We ran r2SCAN meta-GGA on U3CdTl4O12 (Im-3m) and found that its 6d-projected electron count per U site in the occupied bands is 1.8, its DOS-weighted average of E − E_VBM over occupied U 6d states is -3.80 eV, its 5f-projected electron count per U site in the occupied bands is 2.5, its DOS-weighted average of E − E_VBM over occupied U 5f states is -2.14 eV, its 2p-projected electron count per O site in the occupied bands is 4.6 and its DOS-weighted average of E − E_VBM over occupied O 2p states is -2.31 eV. We ran r2SCAN+U+rVV10 on NiH10P4O16 (P-1) and found that its 3d-projected electron count per Ni site in the occupied bands is 8.2, its DOS-weighted average of E − E_VBM over occupied Ni 3d states is -1.78 eV, its 1s-projected electron count per H site in the occupied bands is 0.4, its DOS-weighted average of E − E_VBM over occupied H 1s states is -7.63 eV, its 3p-projected electron count per P site in the occupied bands is 1.1 and its DOS-weighted average of E − E_VBM over occupied P 3p states is -5.67 eV. When Ca10P6O24Te (P-3) is calculated with r2SCAN meta-GGA, the 5p-projected electron count per Te site in the occupied bands is 5.4 and the DOS-weighted average of E − E_VBM over occupied Te 5p states is -0.29 eV. We ran r2SCAN+rVV10 on ordered Cd0.875Zn0.125Te (F-43m) and found that its 5p-projected electron count per Te site in the occupied bands is 5.1 and its DOS-weighted average of E − E_VBM over occupied Te 5p states is -2.05 eV. We ran r2SCAN meta-GGA on Al2Zr5C3 (R-3m) and found that its 4d-projected electron count per Zr site in the occupied bands is 2.9, its occupied Zr 4d band center relative to the Fermi level is -2.47 eV, its 3p-projected electron count per Al site in the occupied bands is 2.2, its occupied Al 3p band center relative to the Fermi level is -1.85 eV, its 2p-projected electron count per C site in the occupied bands is 3.3 and its occupied C 2p band center relative to the Fermi level is -2.96 eV. When AlPt2Pd3 (Cmmm) is calculated with r2SCAN meta-GGA, the 4d-projected electron count per Pd site in the occupied bands is 9.3, the occupied Pd 4d band center relative to the Fermi level is -2.98 eV, the 5d-projected electron count per Pt site in the occupied bands is 9.0, the occupied Pt 5d band center relative to the Fermi level is -3.11 eV, the 3p-projected electron count per Al site in the occupied bands is 2.0 and the occupied Al 3p band center relative to the Fermi level is -4.32 eV. When MnN4H8Cl2 (C2/m) is calculated with r2SCAN+rVV10, the 3d-projected electron count per Mn site in the occupied bands is 5.2, the DOS-weighted average of E − E_VBM over occupied Mn 3d states is -2.28 eV, the 2p-projected electron count per N site in the occupied bands is 3.9, the DOS-weighted average of E − E_VBM over occupied N 2p states is -6.85 eV, the 1s-projected electron count per H site in the occupied bands is 0.4 and the DOS-weighted average of E − E_VBM over occupied H 1s states is -8.07 eV. When C17H9F4N (P-1) is calculated with r2SCAN+rVV10, the 2p-projected electron count per C site in the occupied bands is 2.6, the DOS-weighted average of E − E_VBM over occupied C 2p states is -4.87 eV, the 1s-projected electron count per H site in the occupied bands is 0.7, the DOS-weighted average of E − E_VBM over occupied H 1s states is -5.65 eV, the 2p-projected electron count per N site in the occupied bands is 3.6 and the DOS-weighted average of E − E_VBM over occupied N 2p states is -4.40 eV. When Ca3OSe2 (C2/c) is calculated with r2SCAN meta-GGA, the 2p-projected electron count per O site in the occupied bands is 5.4, the DOS-weighted average of E − E_VBM over occupied O 2p states is -1.84 eV, the 4p-projected electron count per Se site in the occupied bands is 5.4 and the DOS-weighted average of E − E_VBM over occupied Se 4p states is -1.22 eV. When Nb12Rh3Ir (Pmmm) is calculated with r2SCAN meta-GGA, the 4d-projected electron count per Nb site in the occupied bands is 4.2, the occupied Nb 4d band center relative to the Fermi level is -2.33 eV, the 4d-projected electron count per Rh site in the occupied bands is 8.1, the occupied Rh 4d band center relative to the Fermi level is -3.26 eV, the 5d-projected electron count per Ir site in the occupied bands is 7.8 and the occupied Ir 5d band center relative to the Fermi level is -3.60 eV. When Ir2Dy7Te2 (Imm2) is calculated with r2SCAN meta-GGA, the 5d-projected electron count per Dy site in the occupied bands is 2.1, the occupied Dy 5d band center relative to the Fermi level is -2.11 eV, the 5d-projected electron count per Ir site in the occupied bands is 8.0, the occupied Ir 5d band center relative to the Fermi level is -2.74 eV, the 5s-projected electron count per Te site in the occupied bands is 1.6 and the occupied Te 5s band center relative to the Fermi level is -12.29 eV. We ran r2SCAN meta-GGA on AlInPt (Pnma) and found that its 3p-projected electron count per Al site in the occupied bands is 2.1 and its occupied Al 3p band center relative to the Fermi level is -4.53 eV. When BaPdGa (Pbcm) is calculated with r2SCAN meta-GGA, the 4p-projected electron count per Ga site in the occupied bands is 2.5 and the occupied Ga 4p band center relative to the Fermi level is -2.49 eV. We ran r2SCAN+rVV10 on CuLaTe2 (P21/c) and found that its 5d-projected electron count per La site in the occupied bands is 1.9, its 4f-projected electron count per La site in the occupied bands is 0.2, its DOS-weighted average of E − E_VBM over occupied La 4f states is -1.67 eV, its 3d-projected electron count per Cu site in the occupied bands is 9.8, its DOS-weighted average of E − E_VBM over occupied Cu 3d states is -2.49 eV and its 5s-projected electron count per Te site in the occupied bands is 1.7. We ran r2SCAN meta-GGA on MnPd5Cu6 (Immm) and found that its 3d-projected electron count per Mn site in the occupied bands is 5.4, its occupied Mn 3d band center relative to the Fermi level is -3.30 eV, its 4d-projected electron count per Pd site in the occupied bands is 9.5, its occupied Pd 4d band center relative to the Fermi level is -2.78 eV, its 3d-projected electron count per Cu site in the occupied bands is 9.8 and its occupied Cu 3d band center relative to the Fermi level is -2.39 eV. When cubic KSbF6 is calculated with r2SCAN meta-GGA, the 2p-projected electron count per F site in the occupied bands is 5.6 and the DOS-weighted average of E − E_VBM over occupied F 2p states is -1.16 eV. We ran r2SCAN+rVV10 on SnTl2NaBr5 (Cmc21) and found that its 4p-projected electron count per Br site in the occupied bands is 5.4 and its DOS-weighted average of E − E_VBM over occupied Br 4p states is -2.36 eV. We ran r2SCAN+rVV10 on C7H12O10SZn (Cc) and found that its 2p-projected electron count per O site in the occupied bands is 4.9, its DOS-weighted average of E − E_VBM over occupied O 2p states is -4.22 eV, its 3p-projected electron count per S site in the occupied bands is 1.5 and its DOS-weighted average of E − E_VBM over occupied S 3p states is -7.23 eV. We ran r2SCAN+rVV10 on WTlCsS4 (P21/m) and found that its 3p-projected electron count per S site in the occupied bands is 4.6 and its DOS-weighted average of E − E_VBM over occupied S 3p states is -1.85 eV. When CoCdKCl5 (C2/c) is calculated with r2SCAN+U+rVV10, the 3p-projected electron count per K site in the occupied bands is 6.0, the DOS-weighted average of E − E_VBM over occupied K 3p states is -11.43 eV, the 4d-projected electron count per Cd site in the occupied bands is 10, the DOS-weighted average of E − E_VBM over occupied Cd 4d states is -6.73 eV, the 3d-projected electron count per Co site in the occupied bands is 7.2 and the DOS-weighted average of E − E_VBM over occupied Co 3d states is -2.75 eV. When KMn6P7O24 (P21/m) is calculated with r2SCAN+U, the 2p-projected electron count per O site in the occupied bands is 5.1 and the DOS-weighted average of E − E_VBM over occupied O 2p states is -4.21 eV. We ran r2SCAN meta-GGA on full-Heusler SnMnRu2 and found that its 4d-projected electron count per Ru site in the occupied bands is 7.6, its occupied Ru 4d band center relative to the Fermi level is -2.31 eV, its 3d-projected electron count per Mn site in the occupied bands is 5.5, its occupied Mn 3d band center relative to the Fermi level is -2.81 eV, its 5s-projected electron count per Sn site in the occupied bands is 1.3 and its occupied Sn 5s band center relative to the Fermi level is -8.58 eV. When Ru3La11C18 (R-3) is calculated with r2SCAN meta-GGA, the 5d-projected electron count per La site in the occupied bands is 1.8, the occupied La 5d band center relative to the Fermi level is -3.35 eV, the 4f-projected electron count per La site in the occupied bands is 0.2, the occupied La 4f band center relative to the Fermi level is -2.57 eV, the 4d-projected electron count per Ru site in the occupied bands is 7.0 and the occupied Ru 4d band center relative to the Fermi level is -3.59 eV. We ran r2SCAN meta-GGA on KZrS2 (R-3m) and found that its 3p-projected electron count per K site in the occupied bands is 6.0, its occupied K 3p band center relative to the Fermi level is -15.58 eV, its 4d-projected electron count per Zr site in the occupied bands is 2.8, its 3p-projected electron count per S site in the occupied bands is 4.8 and its occupied S 3p band center relative to the Fermi level is -4.48 eV.